Simulation summary

r2SCAN, with a whole hole predicts that Rb2CN2 [No. 12] (element: C, hole: whole) has a first inflection point of the C K-edge with a full core hole of 287.2 eV, a C K-edge first-peak energy with a full core hole of 287.6 eV, a X-ray absorption cross section at the first maximum of the carbon K edge in the full-core-hole approximation of 11.366 Mb and a C K-edge XAS energy at maximum intensity, E_max (FCH) of 287.6 eV.